Relaxed structures from a DFT study of these cases:
- C on O's site with added H near the interface of amorphous Al2O3 on amorphous InGaZnO4
- C on O's site near the interface of amorphous Al2O3 on amorphous InGaZnO4

They can include metastable forms and reference structures, such as a clean host or a free molecule. Learned potentials proposed many of the starting structures, and made any amorphous part.

A periodic cell (Al52CGa20HIn20O157Zn20, charge +1), relaxed in r2SCAN:
271
Lattice="11 0 0 0 11 0 0 0 25.6374" pbc="T T T"
C 5.371 6.829 0.11
Ga 8.326 3.757 0.317
O 7.551 9.442 0.286
O 0.26 9.927 0.257
In 2.567 3.893 0.577
Zn 3.595 0.497 0.701
Zn 7.05 0.274 0.773
O 8.934 5.36 1.061
In 3.487 7.417 1.129
In 9.409 9.078 1.097
O 5.921 3.292 1.188
Ga 5.514 5.217 1.232
In 10.93 6.124 1.189
O 1.357 7.712 1.15
O 9.079 2.675 1.617
O 3.321 9.798 1.623
O 3.126 2.141 1.671
Zn 10.978 2.879 1.68
O 0.404 0.967 1.756
O 3.694 5.173 1.779
Zn 1.455 9.648 1.87
O 0.846 4.474 2.227
O 5.805 0.317 2.345
O 8.756 10.642 2.435
Ga 5.761 2.145 2.581
O 9.623 7.535 2.555
O 6.356 5.638 2.915
Zn 8.395 5.814 2.931
Ga 10.339 0.311 3.098
O 4.317 7.704 3.099
Ga 2.834 2.02 3.471
Zn 8.834 2.897 3.527
O 0.356 9.728 3.499
In 4.252 9.882 3.509
O 1.045 6.727 3.722
O 7.138 2.113 3.82
O 4.575 2.705 3.908
Zn 4.877 4.735 3.975
Ga 1.319 4.881 4.006
Ga 10.712 7.969 4
O 2.892 0.363 4.204
O 9.3 4.591 4.241
In 7.354 10.96 4.164
Zn 2.871 7.13 4.289
O 1.605 3.009 4.355
In 6.027 7.35 4.363
O 10.074 1.48 4.487
O 6.011 9.422 4.478
O 3.147 5.221 4.688
O 7.926 6.945 5.048
Zn 1.569 10.184 5.044
O 2.942 8.843 5.136
Ga 5.698 2.472 5.519
O 6.128 4.284 5.522
O 8.757 10.078 5.476
Zn 0.122 2.934 5.674
O 10.649 8.137 5.798
O 0.788 4.894 5.926
O 6.575 0.941 5.965
In 8.255 5.025 5.965
O 5.034 6.851 6.162
In 9.753 0.548 6.508
In 2.753 4.088 6.469
O 4.128 2.377 6.613
In 8.662 8.267 6.634
O 0.804 10.754 6.735
Zn 0.255 6.532 6.763
O 9.716 2.624 7.04
In 3.839 8.305 6.961
Zn 2.742 0.939 7.09
O 1.485 2.521 7.19
O 4.127 10.405 7.325
Zn 5.635 5.393 7.362
O 9.376 6.313 7.414
O 1.723 7.676 7.62
In 6.324 10.841 7.68
O 7.408 4.418 7.781
O 7.012 8.836 7.807
Ga 0.786 9.29 7.889
O 3.991 4.536 8.106
O 8.412 0.411 8.16
In 8.066 2.552 8.511
Ga 4.393 2.71 8.573
O 10.086 9.038 8.608
O 6.055 1.878 8.656
In 0.217 3.053 8.799
Zn 8.485 5.517 9.03
O 3.306 1.171 9.12
O 4.171 8.326 9.068
Ga 3.849 10.222 9.241
O 5.934 6.115 9.254
O 1.923 9.763 9.342
O 10.908 1.126 9.547
O 9.413 3.82 9.646
Zn 2.223 7.612 9.594
In 6.288 8.152 9.653
O 5.665 10.396 9.845
O 1.683 3.891 9.997
In 9.323 10.937 10.021
Zn 1.614 0.529 10.083
Ga 9.964 7.893 10.12
O 8.292 7.072 10.23
Ga 4.655 5.276 10.264
O 4.537 3.404 10.4
O 0.466 6.919 10.381
Zn 6.083 1.291 10.566
O 8.034 1.524 10.59
O 3.177 6.391 10.752
Ga 2.871 2.997 11.184
O 9.741 9.357 11.293
In 1.202 5.317 11.586
O 2.177 1.384 11.677
In 9.187 2.865 11.696
O 3.394 9.344 11.789
Zn 7.502 6.265 11.946
Ga 4.223 7.485 11.949
O 5.419 5.909 11.977
O 5.9 8.465 11.96
O 5.207 1.213 12.253
O 10.967 3.656 12.251
Zn 5.025 10.312 12.335
O 8.117 4.534 12.396
O 2.819 4.21 12.541
O 10.099 1.055 12.715
Ga 0.918 1.27 12.987
Ga 9.799 8.919 13.085
O 8.311 7.724 13.225
Ga 2.297 9.11 13.277
Zn 4.364 4.867 13.379
O 0.557 8.267 13.395
O 3.26 7.362 13.493
O 0.617 5.594 13.643
Ga 5.93 2.03 13.688
Ga 6.699 8.428 13.749
O 7.782 2.179 13.771
O 1.521 10.743 13.849
O 5.872 3.838 14.034
Al 0.074 3.977 14.035
Al 7.762 4.048 14.051
O 6.259 10.176 14.066
O 0.963 2.47 14.338
Al 0.678 6.98 14.627
O 9.506 9.931 14.574
In 9.33 1.066 14.743
O 9.455 3.809 14.83
O 7.48 5.563 15.045
O 3.105 9.234 15.108
O 5.741 7.6 15.217
O 4.125 5.686 15.319
Al 3.649 7.503 15.3
O 5.335 1.442 15.385
O 10.238 7.243 15.591
Al 1.915 10.446 15.566
Al 6.207 10.925 15.659
O 3.075 3.373 15.818
Al 5.825 5.665 15.794
O 1.987 6.771 15.755
Al 8.684 6.484 16.008
Al 9.843 8.975 16.037
Al 1.412 2.495 16.076
O 0.68 4.246 16.087
Al 2.461 5.028 16.057
O 7.858 0.304 16.203
O 2.242 0.958 16.317
O 8.204 8.23 16.344
Al 4.609 2.759 16.398
O 0.482 9.674 16.361
O 10.534 1.861 16.484
Al 9.854 3.588 16.649
O 5.749 4.098 16.78
O 5.556 9.757 16.819
Al 6.522 8.195 16.892
O 8.105 2.85 17.2
O 8.968 5.17 17.194
O 3.972 7.652 17.294
O 6.651 6.377 17.362
Al 7.301 4.36 17.593
Al 7.962 1.2 17.712
O 2.536 5.184 17.836
Al 4.2 9.288 17.84
O 2.763 10.169 17.805
O 4.288 1.946 17.924
Al 2.649 1.044 18.14
O 1.552 2.558 18.067
Al 1.004 9.584 18.066
Al 2.71 6.855 18.285
O 10.34 3.516 18.502
O 1.373 7.944 18.547
O 6.515 0.635 18.579
Al 1.188 4.287 18.648
O 10.2 9.092 18.55
Al 10.901 1.792 18.651
O 6.765 8.512 18.686
O 9.32 0.832 18.776
O 0.858 0.184 18.86
O 0.163 5.735 18.954
Al 7.235 6.789 19.105
Al 9.484 5.037 19.22
O 7.479 4.744 19.323
O 8.964 6.827 19.33
Al 10.708 7.437 19.273
Al 5.114 1.577 19.459
Al 6.432 10.101 19.566
Al 9.514 10.304 19.636
O 4.641 9.329 19.676
O 3.349 0.917 19.906
O 3.434 6.731 19.913
O 1.957 4.217 20.348
O 5.957 6.418 20.302
O 7.977 10.071 20.429
O 0.479 1.918 20.462
O 5.95 2.846 20.479
Al 1.004 0.19 20.724
Al 4.796 7.716 20.652
O 5.626 0.343 20.81
Al 6.189 4.664 20.776
O 2.139 9.72 20.9
Al 3.8 10.521 20.933
O 9.775 4.692 20.959
O 0.084 7.496 21.011
Al 2.955 5.491 21.078
O 10.435 10.403 21.099
Al 1.344 2.996 21.489
O 6.322 8.609 21.723
Al 6.609 1.688 21.816
O 4.412 4.697 21.775
Al 0.054 5.777 21.806
Al 1.624 8.162 21.802
O 1.815 6.306 22.148
O 3.765 8.066 22.079
Al 7.721 9.69 22.109
O 8.251 2.381 22.274
O 7.189 4.939 22.276
Al 8.87 4.223 22.418
O 1.06 0.458 22.524
O 2.733 2.459 22.532
O 0.513 4.01 22.641
H 5.857 8.695 22.579
O 3.92 10.925 22.739
O 7.012 0.114 22.942
Al 10.645 10.281 22.893
Al 4.158 3.392 22.976
O 9.104 9.12 23.014
O 5.576 2.329 23.127
O 9.795 5.941 23.092
Al 2.516 0.844 23.321
O 0.73 8.86 23.275
Al 9.312 7.48 23.748
Al 6.667 5.694 23.809
Al 4.089 7.942 23.782
Al 5.396 10.931 23.754
Al 8.765 1.757 23.891
O 7.603 7.178 24.125
O 5.42 9.152 24.137
O 10.059 0.562 24.173
O 9.398 3.523 24.198
O 5.06 6.46 24.193
Al 0.173 3.937 24.341
O 4.121 3.553 24.737
O 2.723 8.137 24.754
O 6.85 4.316 24.861
O 2.18 0.514 24.974
Al 5.811 2.68 25.017
Al 0.988 8.421 25.036
O 7.561 1.844 25.198
O 1.039 5.156 25.248
O 10.249 7.672 25.242
Al 6.587 8.223 25.181
O 5.219 0.842 25.254
O 0.656 2.586 25.374
Al 0.483 0.752 25.531

A periodic cell (Al52CGa20HIn20O157Zn20, charge +1), relaxed in r2SCAN:
271
Lattice="11 0 0 0 11 0 0 0 25.6374" pbc="T T T"
C 5.362 6.838 0.12
O 0.25 9.932 0.245
Ga 8.31 3.728 0.274
O 7.547 9.447 0.33
In 2.462 3.772 0.439
Zn 6.878 0.248 0.638
Zn 3.626 0.505 0.694
O 8.95 5.331 1.026
In 3.531 7.612 1.046
In 10.944 6.13 1.136
O 1.383 7.713 1.096
In 9.407 9.078 1.126
O 5.871 3.292 1.191
Ga 5.59 5.216 1.21
O 3.09 2.161 1.649
O 9.006 2.662 1.619
O 3.62 5.161 1.646
O 3.321 9.782 1.602
O 0.387 0.968 1.733
Zn 10.899 2.865 1.678
Zn 1.452 9.665 1.831
O 5.601 0.341 2.147
O 0.821 4.446 2.208
Ga 5.786 2.103 2.566
H 3.381 5.019 2.582
O 9.68 7.486 2.553
O 8.851 10.511 2.62
O 6.384 5.593 2.928
Zn 8.454 5.75 2.896
Ga 10.428 0.293 3.143
O 4.423 7.713 3.056
In 4.385 9.908 3.443
Ga 2.89 1.997 3.452
Zn 8.807 2.833 3.544
O 0.452 9.699 3.514
O 1.14 6.703 3.69
O 7.131 1.951 3.827
O 4.627 2.694 3.905
Ga 1.245 4.844 3.989
Ga 10.796 7.932 3.977
O 2.97 0.326 4.153
O 9.296 4.545 4.23
Zn 5.106 4.712 4.198
Zn 2.971 7.107 4.256
In 6.132 7.397 4.34
O 1.662 2.968 4.367
O 6.184 9.468 4.38
In 7.649 10.931 4.416
O 10.056 1.49 4.457
O 3.219 5.148 4.465
Zn 1.694 10.109 5.017
O 7.983 6.939 5.112
O 3.097 8.799 5.14
Ga 5.747 2.321 5.519
Zn 0.101 2.73 5.644
O 6.271 4.114 5.604
O 10.752 8.059 5.774
O 8.955 10.132 5.833
O 0.809 4.817 5.868
In 8.326 5.003 5.993
O 6.708 0.895 6.099
O 5.099 6.734 6.088
In 2.762 3.934 6.285
O 4.13 2.229 6.534
Zn 0.358 6.459 6.737
In 8.785 8.214 6.726
O 1.009 10.656 6.757
In 3.983 8.229 6.967
In 9.955 0.397 7.129
Zn 2.774 0.821 7.074
O 9.717 2.527 7.119
O 1.476 2.445 7.152
Zn 5.662 5.327 7.413
O 9.496 6.234 7.417
O 4.231 10.324 7.371
O 1.867 7.543 7.592
O 7.469 4.46 7.837
O 7.023 8.756 7.82
Ga 0.926 9.136 7.836
In 6.394 10.795 7.812
O 3.959 4.448 7.925
O 8.37 0.359 8.533
Ga 4.344 2.682 8.496
O 10.196 8.916 8.462
O 6.019 1.892 8.643
In 8.033 2.562 8.551
In 0.245 3.053 8.761
O 3.294 1.134 9.079
Zn 8.595 5.526 9.054
O 4.23 8.26 9.093
O 10.876 0.986 9.274
O 5.906 6.05 9.297
O 1.969 9.68 9.339
Ga 3.873 10.153 9.271
Zn 2.272 7.525 9.586
O 9.475 3.827 9.656
In 6.327 8.093 9.675
O 5.641 10.408 9.948
Zn 1.589 0.485 9.962
O 1.654 3.903 9.998
Ga 10.002 7.958 10.077
O 8.332 7.091 10.218
O 4.492 3.384 10.352
Ga 4.696 5.244 10.392
O 0.477 6.934 10.379
In 9.321 0.233 10.5
Zn 5.96 1.426 10.568
O 7.894 1.786 10.695
O 3.185 6.348 10.797
Ga 2.833 2.985 11.162
O 9.752 9.371 11.288
O 2.076 1.376 11.568
In 1.201 5.336 11.61
In 9.147 3.079 11.71
O 3.421 9.33 11.781
Zn 7.502 6.382 11.986
Ga 4.226 7.483 11.979
O 5.932 8.421 11.977
O 5.412 5.894 12.051
Zn 5.079 10.31 12.249
O 5.149 1.23 12.274
O 10.975 3.668 12.293
O 10.067 1.022 12.444
O 8.104 4.669 12.467
O 2.805 4.165 12.552
Ga 0.87 1.251 12.921
Ga 9.811 8.935 13.093
O 8.313 7.781 13.254
Ga 2.301 9.126 13.264
Zn 4.325 4.841 13.442
O 0.551 8.287 13.396
O 3.234 7.363 13.497
O 0.575 5.624 13.639
Ga 5.944 2.015 13.687
O 7.81 2.204 13.755
Ga 6.694 8.462 13.799
O 1.504 10.76 13.813
O 5.869 3.819 14.026
O 6.276 10.221 14.047
Al 0.049 4.006 14.092
Al 7.72 4.094 14.088
O 0.769 2.373 14.336
Al 0.645 7.007 14.636
O 9.515 10.006 14.556
In 9.316 1.118 14.782
O 9.405 3.832 14.858
O 7.437 5.608 15.061
O 3.09 9.261 15.071
O 5.713 7.631 15.226
O 4.107 5.708 15.323
Al 3.624 7.533 15.307
O 5.332 1.464 15.382
O 10.201 7.284 15.597
Al 1.907 10.47 15.557
O 1.963 6.793 15.743
Al 6.194 10.944 15.661
O 3.045 3.393 15.764
Al 5.798 5.73 15.836
O 0.666 4.26 15.99
Al 2.44 5.053 16.047
Al 8.643 6.524 16.032
Al 9.813 9.027 16.046
Al 1.37 2.511 16.056
O 7.838 0.331 16.218
O 2.219 0.998 16.278
O 8.166 8.283 16.319
O 0.46 9.706 16.333
Al 4.582 2.784 16.38
O 10.496 1.892 16.509
Al 9.781 3.594 16.677
O 5.714 4.136 16.78
O 5.524 9.776 16.786
Al 6.502 8.245 16.925
O 8.05 2.852 17.236
O 8.927 5.185 17.195
O 3.944 7.687 17.272
O 6.635 6.419 17.375
Al 7.257 4.373 17.617
O 2.725 10.195 17.716
Al 7.891 1.189 17.765
O 2.5 5.213 17.82
Al 4.176 9.334 17.829
O 4.263 1.963 17.899
O 1.525 2.598 18.033
Al 0.98 9.612 18.041
Al 2.616 1.068 18.115
Al 2.704 6.887 18.294
O 10.318 3.546 18.495
O 1.352 7.973 18.529
O 10.168 9.124 18.514
O 6.467 0.587 18.63
Al 10.873 1.812 18.635
Al 1.172 4.313 18.665
O 6.741 8.537 18.7
O 0.852 0.218 18.825
O 9.305 0.856 18.763
O 0.138 5.761 18.934
Al 7.206 6.827 19.138
Al 9.457 5.074 19.211
O 7.46 4.778 19.331
O 8.944 6.863 19.314
Al 10.692 7.469 19.259
Al 5.091 1.571 19.438
O 4.544 9.385 19.621
Al 9.481 10.33 19.631
Al 6.378 10.014 19.763
O 3.301 0.939 19.876
O 3.437 6.765 19.905
O 1.948 4.24 20.343
O 5.934 6.434 20.329
O 0.465 1.937 20.439
O 5.919 2.879 20.439
O 7.989 10.206 20.482
Al 0.993 0.208 20.705
Al 4.829 7.804 20.693
Al 6.153 4.686 20.775
O 5.551 0.411 20.852
O 9.745 4.729 20.945
O 2.109 9.747 20.885
Al 3.765 10.544 20.911
O 0.079 7.509 20.994
Al 2.945 5.535 21.068
O 10.453 10.389 21.059
O 6.183 8.825 21.433
Al 1.329 3.007 21.474
Al 6.573 1.718 21.778
O 4.389 4.726 21.77
Al 0.031 5.798 21.794
Al 1.635 8.172 21.788
O 1.781 6.298 22.146
O 3.67 8.069 22.055
Al 7.582 9.648 22.105
O 8.227 2.392 22.221
O 7.169 4.942 22.278
Al 8.842 4.208 22.385
O 1.016 0.476 22.522
O 2.709 2.467 22.526
O 0.461 3.994 22.615
O 3.865 10.914 22.73
Al 10.59 10.272 22.847
Al 4.13 3.416 22.945
O 7.015 0.162 22.96
O 9.035 9.114 22.976
O 5.577 2.414 23.095
O 9.799 5.944 23.108
Al 2.48 0.846 23.314
O 0.685 8.859 23.254
Al 9.305 7.498 23.733
Al 4.135 8.034 23.714
Al 5.37 10.906 23.682
Al 8.674 1.697 23.829
Al 6.649 5.717 23.793
O 7.598 7.184 24.125
O 10.006 0.547 24.154
O 9.331 3.508 24.169
O 5.056 6.51 24.208
O 5.433 9.194 24.189
Al 0.086 3.951 24.299
O 4.084 3.581 24.714
O 2.751 8.236 24.701
O 6.795 4.365 24.898
O 2.16 0.566 24.984
Al 5.775 2.704 24.98
Al 0.99 8.443 24.998
O 5.171 0.877 25.15
O 7.513 1.872 25.176
O 1.011 5.137 25.206
O 10.236 7.689 25.24
Al 6.589 8.239 25.172
O 0.585 2.598 25.352
Al 0.442 0.752 25.5

A periodic cell (Al52CGa20HIn20O157Zn20, charge +1), relaxed in r2SCAN:
271
Lattice="11 0 0 0 11 0 0 0 25.6374" pbc="T T T"
C 5.401 6.804 0.083
O 7.553 9.419 0.32
O 0.231 9.873 0.274
Ga 8.276 3.566 0.484
In 2.511 3.88 0.582
Zn 6.87 0.192 0.683
Zn 3.569 0.453 0.705
O 6.053 3.35 1.146
O 8.834 5.235 1.093
In 10.868 6.063 1.119
In 3.487 7.43 1.089
O 1.336 7.64 1.096
In 9.401 9.04 1.156
Ga 5.468 5.261 1.309
O 3.165 2.144 1.644
O 3.313 9.726 1.597
O 9.102 2.507 1.734
O 3.641 5.197 1.733
O 0.453 0.876 1.813
Zn 10.997 2.785 1.775
Zn 1.453 9.574 1.861
O 5.63 0.359 2.179
O 0.811 4.447 2.205
Ga 5.803 2.137 2.553
O 9.672 7.427 2.55
O 8.841 10.489 2.625
O 6.354 5.609 2.966
Zn 8.405 5.734 2.97
O 4.416 7.699 3.064
Ga 10.422 0.237 3.194
Ga 2.9 1.987 3.449
In 4.349 9.88 3.441
O 0.438 9.639 3.532
Zn 8.857 2.78 3.641
O 1.163 6.692 3.703
O 7.137 1.974 3.824
O 4.633 2.7 3.888
Ga 1.374 4.845 3.97
Ga 10.789 7.875 3.988
Zn 4.98 4.716 4.121
O 2.966 0.324 4.168
O 1.64 2.964 4.305
O 9.281 4.514 4.267
Zn 2.982 7.099 4.271
In 6.11 7.379 4.372
O 6.139 9.452 4.383
In 7.571 10.924 4.378
O 10.096 1.406 4.566
O 3.2 5.177 4.677
Zn 1.68 10.107 5.027
O 7.986 6.925 5.09
O 3.085 8.805 5.139
Ga 5.736 2.376 5.524
Zn 0.128 2.828 5.644
O 6.213 4.176 5.576
O 10.724 8.043 5.78
O 8.889 10.102 5.775
O 0.798 4.813 5.87
In 8.297 4.995 6.008
O 6.683 0.924 6.079
O 5.113 6.788 6.145
In 2.757 4.006 6.415
O 4.133 2.292 6.564
Zn 0.333 6.451 6.745
In 8.772 8.211 6.727
O 0.968 10.671 6.75
In 9.918 0.463 6.936
In 3.949 8.256 6.978
Zn 2.782 0.851 7.072
O 9.725 2.583 7.102
O 1.488 2.463 7.167
Zn 5.662 5.346 7.4
O 9.462 6.229 7.428
O 4.224 10.349 7.369
O 1.838 7.57 7.601
O 7.441 4.431 7.838
O 7.031 8.777 7.826
In 6.406 10.807 7.792
Ga 0.89 9.168 7.858
O 3.989 4.477 8.043
O 8.414 0.381 8.454
Ga 4.372 2.68 8.534
O 10.174 8.903 8.487
In 8.052 2.554 8.552
O 6.037 1.878 8.658
In 0.236 3.061 8.773
O 3.311 1.139 9.087
Zn 8.547 5.526 9.059
O 4.223 8.276 9.099
O 10.896 1.024 9.303
O 5.938 6.072 9.292
O 1.965 9.701 9.341
Ga 3.878 10.168 9.272
Zn 2.263 7.548 9.591
O 9.463 3.837 9.666
In 6.328 8.114 9.674
O 5.659 10.4 9.941
Zn 1.603 0.51 9.964
O 1.659 3.92 9.998
Ga 9.994 7.949 10.098
O 8.325 7.091 10.235
Ga 4.688 5.25 10.332
In 9.349 0.206 10.445
O 4.513 3.381 10.393
O 0.481 6.945 10.4
Zn 5.989 1.399 10.578
O 7.923 1.746 10.684
O 3.188 6.35 10.78
Ga 2.839 3.011 11.171
O 9.743 9.369 11.306
O 2.102 1.396 11.572
In 1.196 5.346 11.612
In 9.156 3.058 11.708
O 3.436 9.324 11.764
O 5.414 5.888 12.023
Zn 7.498 6.372 11.979
Ga 4.237 7.473 11.965
O 5.944 8.417 11.986
O 5.165 1.218 12.277
O 10.99 3.651 12.293
Zn 5.089 10.301 12.256
O 10.07 1.013 12.454
O 8.121 4.662 12.462
O 2.787 4.179 12.574
Ga 0.872 1.273 12.898
Ga 9.817 8.95 13.119
Ga 2.311 9.124 13.241
O 8.334 7.769 13.278
Zn 4.339 4.846 13.414
O 0.563 8.301 13.402
O 3.241 7.364 13.485
O 0.539 5.642 13.637
Ga 5.954 2.019 13.68
O 7.819 2.207 13.75
Ga 6.714 8.463 13.795
O 1.537 10.777 13.769
O 5.877 3.825 14.022
O 6.298 10.22 14.046
Al 0.061 4.008 14.085
Al 7.733 4.091 14.08
O 0.76 2.361 14.345
Al 0.654 7.021 14.64
O 9.534 10.006 14.598
In 9.341 1.117 14.76
O 9.418 3.826 14.855
O 7.455 5.604 15.062
O 3.115 9.273 15.055
O 5.722 7.628 15.221
O 4.115 5.714 15.315
Al 3.634 7.54 15.293
O 5.344 1.466 15.377
Al 1.938 10.503 15.496
O 10.236 7.312 15.637
O 1.978 6.796 15.741
Al 6.214 10.95 15.653
O 3.061 3.4 15.759
Al 5.806 5.735 15.816
O 0.684 4.265 15.977
Al 2.458 5.058 16.047
Al 8.669 6.547 15.998
Al 1.393 2.518 16.051
Al 9.841 9.053 16.123
O 7.852 0.356 16.211
O 2.252 1.008 16.268
O 8.17 8.286 16.312
O 0.521 9.734 16.294
Al 4.603 2.794 16.365
O 10.521 1.898 16.532
Al 9.806 3.605 16.66
O 5.73 4.144 16.763
O 5.545 9.781 16.78
Al 6.509 8.242 16.908
O 8.073 2.881 17.234
O 8.958 5.212 17.176
O 3.955 7.695 17.276
O 6.637 6.415 17.372
Al 7.274 4.408 17.582
O 2.783 10.236 17.743
Al 7.899 1.215 17.751
O 2.516 5.213 17.829
Al 4.206 9.338 17.832
O 4.298 1.995 17.899
O 1.554 2.61 18.028
Al 1.046 9.659 17.985
Al 2.658 1.098 18.108
Al 2.709 6.895 18.289
O 10.149 9.165 18.378
O 10.355 3.58 18.473
O 1.372 8.018 18.482
O 6.482 0.597 18.624
Al 10.883 1.82 18.588
Al 1.181 4.317 18.676
O 6.73 8.538 18.691
O 0.859 0.223 18.803
O 9.305 0.876 18.755
O 0.176 5.816 18.899
Al 9.486 5.122 19.125
Al 7.212 6.84 19.124
Al 10.705 7.529 19.151
O 7.499 4.803 19.302
O 8.962 6.909 19.262
Al 5.124 1.592 19.438
O 4.552 9.387 19.635
Al 9.485 10.336 19.59
Al 6.381 10.019 19.75
O 3.329 0.983 19.875
O 3.422 6.757 19.918
O 5.947 6.426 20.335
O 0.439 1.932 20.398
O 1.875 4.232 20.4
O 5.981 2.882 20.456
O 7.998 10.184 20.461
Al 0.984 0.218 20.677
Al 6.258 4.678 20.746
Al 4.822 7.798 20.704
O 5.569 0.417 20.847
O 9.82 4.813 20.853
O 0.089 7.666 20.891
O 2.131 9.781 20.878
Al 3.778 10.585 20.898
O 10.453 10.384 21.026
Al 2.92 5.518 21.081
O 6.18 8.811 21.447
Al 1.196 2.997 21.513
Al 10.951 6.025 21.622
Al 6.595 1.709 21.811
O 4.367 4.73 21.813
Al 1.659 8.22 21.773
O 1.685 6.289 22.093
O 3.639 8.045 22.071
Al 7.583 9.65 22.093
O 7.299 4.946 22.222
O 8.252 2.42 22.328
Al 9.116 4.196 22.37
O 0.996 0.491 22.493
O 2.605 2.536 22.594
O 0.062 3.676 22.669
O 3.846 10.956 22.717
Al 10.594 10.279 22.831
O 6.993 0.149 22.956
Al 4.09 3.416 22.977
O 9.817 6.004 23.008
O 9.044 9.132 22.959
O 5.534 2.374 23.099
Al 2.442 0.862 23.319
O 0.686 8.855 23.253
Al 6.631 5.799 23.644
Al 9.305 7.517 23.712
Al 4.107 8.008 23.739
Al 5.346 10.889 23.675
H 7.177 3.788 23.826
Al 8.726 1.714 23.923
O 7.589 7.213 24.061
O 10.024 0.526 24.189
O 5.046 6.483 24.164
O 5.401 9.18 24.186
O 9.289 3.489 24.396
Al 0.072 3.797 24.406
O 6.77 4.249 24.582
O 2.724 8.136 24.726
O 4.068 3.517 24.757
O 2.142 0.467 24.969
Al 5.675 2.603 25.01
Al 0.973 8.393 25.011
O 5.146 0.822 25.172
O 7.484 1.845 25.224
O 0.975 5.07 25.187
O 10.203 7.643 25.235
Al 6.579 8.233 25.156
O 0.622 2.507 25.455
Al 0.459 0.684 25.565
